rev-vdW-DF2//r2SCAN+rVV10 predicts that the etch step (*Ge)GeF3 + H(g) → *Ge• + GeHF3(g) (H• breaking the last Ge-Ge back bond; once the site has reacted with 2 F2) on Si0.5Ge0.5(100)(2×1) with one F per dimer atom (1.22 nm^2 surface supercell) (remark: not checked against measurements; its electronic state is in doubt; one random arrangement of the alloy) has a reaction energy with products still adsorbed, relative to the separated reactants of -1.90 eV and a reaction energy of the product desorption step of 0.51 eV.
optB88-vdW//rev-vdW-DF2 gives the reaction Zr(CH3)I3* + H* → ZrI3* + CH4* on Al-terminated D023-ZrAl3(110) (remark: this method puts whole depositions too far uphill) an energy of reaction with all species adsorbed separately of 0.16 eV.
optB88-vdW//rev-vdW-DF2 predicts that CH3C(C)C(CH)CH3* → CH3C(C)C(C)CH3* + H* on Al/Ru-terminated RuAl(110) (remark: not checked against measurements) has an energy of reaction with all species adsorbed separately of -0.30 eV.
rev-vdW-DF2 predicts that loss of one I atom from adsorbed AlHI2 to the surface, forming AlHI* and I*, on Al-terminated NiAl(100) (remark: this method puts whole depositions too far uphill) has an energy of reaction with all species adsorbed separately of -0.34 eV.
rev-vdW-DF2 gives the reaction HfCp(NH)Cl3* → HfCpCl3* + NH* on Hf/N-terminated HfN(100) (remark: this method puts whole depositions too far uphill) an energy of reaction with all species adsorbed separately of 1.43 eV.
rev-vdW-DF2 predicts that AlH(CH3)2* + CuI* -> AlH(CH3)2I* + Cu* on Al/Cu-terminated η2 CuAl (001) (lattice parameters b < c < a) (remark: this method puts whole depositions too far uphill) has an energy of reaction with all species adsorbed separately of 0.53 eV.
optB88-vdW//rev-vdW-DF2 predicts that the reaction H2O* → OH* + H* on Ru(0001) precovered with 6.9 CH3 per nm² (1.02 nm² cell) (remark: not checked against measurements) has an energy of reaction with all species adsorbed separately of -0.27 eV.
RPBE//r2SCAN+rVV10 gives the reaction Ge2H6(g) + H* → GeH3* + GeH4(g) (exchange with a surface group; the molecule's Ge atom gives one of its own H atoms to the leaving group, and takes the surface's) at a surface Sn atom next to Ge on H-covered Ge(001)-2×1 (2.56 nm² cell) (remark: not checked against measurements; the path's product lies well above the lowest) a reaction energy ΔE, separated reactants → separated products of 0.75 eV, an energy change from separated reactants to products still adsorbed on the surface of 0.89 eV and an E_des (product) of -0.14 eV.
HSE06-D3(BJ)//r2SCAN+rVV10 predicts that the ligand transfer F* + SiHCl(CH3)2 → Cl* + SiHF(CH3)2, which hands Cl to a top Al atom (originally bonded to 5 F) on 5-fold site of α-AlF3(01-12) (1.92 nm^2 surface supercell) (remark: not checked against measurements; the ligand ends on another atom) has a reaction energy from the most strongly bound state found to the separated products of 1.59 eV.
ωB97M-V//r2SCAN+rVV10 predicts that the ligand transfer O* + PCl3 → O-PCl2* + Cl*, which hands Cl to a top Y atom (originally bonded to 5 O) on clean (111) surface of bixbyite Y2O3 (1.94 nm^2 surface supercell) (remark: not checked against measurements; the ligand ends on another atom) has a reaction energy ΔEr from the isolated reactants to the product of -3.78 eV and an energy of reaction at the most stable site found, referenced to the separated reactants of -4.26 eV.
r2SCAN+rVV10 predicts that the reaction B-O + HCl → B-Cl + H-O of one molecule with one B-O bond in BSG oxide with a 4:15 B-to-Si atomic ratio (simulation cell Si30B8O72) (search over bonds of this kind, lowest result) (remark: this method missed its lab check on reaction energies; the glass is a bond-switching model) has a ΔEr with respect to the isolated gas molecule and the empty glass host (exothermic if < 0) of -0.41 eV.
rev-vdW-DF2 predicts that SiH2Cl2(ads) → SiH2Cl(ads) + Cl(ads) on TaSi2(10-12) (Si termination, Br precoverage 7.9 nm⁻²) (cell cross-section 1.53 nm^2) (remark: not checked against measurements; the surface itself rearranges; an adsorbed state may be short-lived; it may split as it lands; the layer rearranges into a lower form than its reference; the layer rearranges into a higher form than its reference, and a lower one may exist; the layer has a lower arrangement that the search missed; may include a further rebuilding of the surface) has an energy of reaction with all species adsorbed separately of 0.88 eV.
optB88-vdW//rev-vdW-DF2 predicts that the decomposition of adsorbed CH3CH(CH2)CH3 to adsorbed CH3C(CH2)CH3 and adsorbed H on aluminum-terminated Al3Ta(110) with 17.2 preadsorbed aluminum atoms per square nanometer (cell cross-section 1.4 nm^2) (remark: not checked against measurements; the surface itself rearranges) has an energy of reaction with all species adsorbed separately of 0.43 eV.
optB88-vdW//rev-vdW-DF2 gives SiBr3N(CH3)2* → N(CH3)2* + SiBr3* on Si-terminated Mo5Si3(110) (remark: not checked against measurements) an energy of reaction with all species adsorbed separately of -1.35 eV.
RPBE//rev-vdW-DF2 gives CH3NC(CH3)NCH2* → CH3NC(CH3)N* + CH2* on the Ni/Si-terminated NiSi(010) surface (b < a < c) (remark: not checked against measurements) an energy of reaction with all species adsorbed separately of -0.23 eV.
RPBE//rev-vdW-DF2 gives OCFO* dissociation to CFO* + O* at the (100) surface of iridium (remark: not checked against measurements) an energy of reaction with all species adsorbed separately of 0.18 eV.
RPBE//rev-vdW-DF2 gives the reaction Ni(PF3)* → Ni* + PF3* on Ni-terminated δ-Ni2Si(100) (axes b < a < c) precovered with 1.9 PF3 per nm² (cell cross-section 1.05 nm^2) (remark: this method puts whole depositions too far uphill) an energy of reaction with all species adsorbed separately of 0.11 eV.
RPBE//rev-vdW-DF2 predicts that the elementary step cyclo[CH(SiCl)CHCHCHCH]* → (Cp)* + SiCl* on Sc/Si-terminated (010) ScSi in the c < a < b axis convention (remark: not checked against measurements; a bond is so stretched that an adsorbate may be little more than its pieces) has an energy of reaction with all species adsorbed separately of -1.98 eV.
rev-vdW-DF2 predicts that SiH2F2* → SiHF2* + H* on Si/Ti-terminated Ti5Si3(0001) (remark: not checked against measurements; the program warned about an electronic state) has an energy of reaction with all species adsorbed separately of -0.86 eV.
rev-vdW-DF2 gives the reaction HCHO* → HCO* + H* on Rh(111) precovered with 1.3 hfac per nm² (1.57 nm² cell, hfac: hexafluoroacetylacetonate) (remark: not checked against measurements) an energy of reaction with all species adsorbed separately of -0.47 eV.
r2SCAN+rVV10//rev-vdW-DF2 gives the reaction ZrF2* → ZrF* + F* on Si-terminated ZrSi2(021) (axes c < a < b) (remark: this method puts whole depositions too far uphill) an energy of reaction with all species adsorbed separately of 0.23 eV.
optB88-vdW//rev-vdW-DF2 predicts that the splitting of surface-bound SiClI into surface-bound SiCl and one iodine adatom on the silicon/titanium-terminated (131) face of C54 TiSi2 (a-axis shortest, c-axis longest) (remark: not checked against measurements) has an energy of reaction with all species adsorbed separately of -0.08 eV.
RPBE//r2SCAN+rVV10 gives the reaction O-InMe2* + MeNH2 → O-InMe(NHMe)* + CH4 (co-reactant's ligand exchange; following O-H* + InMe3 → O-InMe2* + CH4; the grafted In is bonded to one O and one OH of the surface) on α-cristobalite SiO2(101) surface with 4.9 single silanol groups/nm² (slab area 1.63 nm² per cell) (remark: not checked against measurements) a ΔE from infinitely separated reactants to infinitely separated products for the best of the sites tested of -0.42 eV.
optB88-vdW//rev-vdW-DF2 gives the reaction Cu(P(CH3)3)(Cp)* + H* → Cu(P(CH3)3)* + CpH* on Cu(111) (remark: this method puts whole depositions too far uphill) an energy of reaction with all species adsorbed separately of 0.13 eV.
rev-vdW-DF2//r2SCAN+rVV10 predicts that the reaction O-H* + O-HfCl3* → (O)2HfCl2* + HCl (later ligand exchange; following O-H* + HfCl4 → O-HfCl3* + HCl; the grafted Hf is bonded to two O and one OH of the surface) on amorphous Ta2O5 with an areal OH density of 4.7 groups/nm² (periodic surface cell, 1.27 nm²) (remark: not checked against measurements; may be largely strain; one patch of a glass that a learned potential made) has a net reaction energy to the desorbed, separated products of 0.96 eV, a reaction energy ΔE before by-product desorption, products adsorbed of 0.73 eV and an E_des (product) of 0.23 eV.
HSE06-D3(BJ)//r2SCAN+rVV10 predicts that the reaction O-H* + CoCp(CO)2 → O-Co(CO)2* + CpH (first ligand exchange) on hydroxylated α-Al2O3(0001), with 15.3 bridging OH per nm² (1.37 nm² cell) (remark: not checked against measurements; other bonds change too) has a reaction energy ΔE, separated reactants → separated products of 0.59 eV.
rev-vdW-DF2 gives the elementary step SiH4* → SiH3* + H* on I-covered Mo(110) with 6.2 preadsorbed I atoms per nm² (cell cross-section 1.12 nm^2) (remark: not checked against measurements; the layer rearranges into a higher form than its reference, and a lower one may exist; it may split as it lands; an adsorbed state may be short-lived) an energy of reaction with all species adsorbed separately of -1.05 eV.
r2SCAN on r2SCAN+rVV10 geometries predicts that the reaction Si-O + HCl → Si-Cl + H-O of one molecule with one Si-O bond in SiOCN (amorphous, 11 at% H, model formula Si40O40N18C10H14) (attack at Si 4-fold coordinated by O, leaving O 2-fold coordinated by Si with a 144° bond angle, one 1.63 Å bond chosen for low TS and product energies) (remark: the same calculation in r2SCAN+rVV10 missed its lab check on reaction energies; the glass is a bond-switching model) has a ΔEr with respect to the isolated gas molecule and the empty glass host (exothermic if < 0) of -0.09 eV.
optB88-vdW//rev-vdW-DF2 gives the reaction CH3CH(CH2)N* → CH3CH(CH)N* + H* on Co/Si-terminated CoSi2(110) (remark: not checked against measurements) an energy of reaction with all species adsorbed separately of 0.02 eV.
optB88-vdW//rev-vdW-DF2 gives the reaction Si2H6* → SiH3SiH2* + H* on Si-terminated MnP-type RhSi(011) (axes b < a < c) precovered with 4.4 CH2CHCH2 per nm² (cell cross-section 1.58 nm^2) (remark: not checked against measurements; an adsorbed state may be short-lived; the layer rearranges into a higher form than its reference, and a lower one may exist) an energy of reaction with all species adsorbed separately of -0.66 eV.
HSE06-D3(BJ)//r2SCAN+rVV10 with a ωB97M-V cluster correction predicts that the reaction SiH3(g) + H* → SiH4(g) (abstraction by a radical) at a surface Si atom that is rebonded to a step on H-covered Si(001)-2×1 with rebonded SB steps (4.73 nm² cell) (remark: not checked against measurements) has a reaction energy ΔE, separated reactants → separated products of -0.54 eV, an energy change from separated reactants to products still adsorbed on the surface of -0.85 eV and an E_des (product) of 0.31 eV.
optB88-vdW//rev-vdW-DF2 gives the reaction Si3H8* → SiH3SiHSiH3* + H* on Si-terminated Mo3Si(110) precovered with 8.9 Si per nm² (1.35 nm² cell) (remark: not checked against measurements) an energy of reaction with all species adsorbed separately of -0.90 eV.